| Crystal | Case | Theory | Remark | Result |
|---|---|---|---|---|
| Co(CO)3(NO)/c-TaN(100), clean surface, distorted | adsorbed as the whole molecule, 0.65 per square nanometre | rev-vdW-DF2 | distant slab atoms move, so it may depend on the cell's size; the thin slab distorts; the surface is metastable, as it has a lower form | shortest bond from adsorbate N to surface Ta 1.94 Å |
| SiMe2(NMe2)2 adsorbed on bare Ta(110) | adsorbed as the whole molecule, 0.81 per square nanometre | r2SCAN+rVV10 | at best metastable, as a reacted form is lower in r2SCAN+rVV10 | shortest bond from adsorbate N to surface Ta 2.38 Å; largest change in Si-N bond length on adsorption 0.091 Å; largest change in C-N bond length on adsorption 0.052 Å; largest change in Si-C bond length on adsorption -0.014 Å |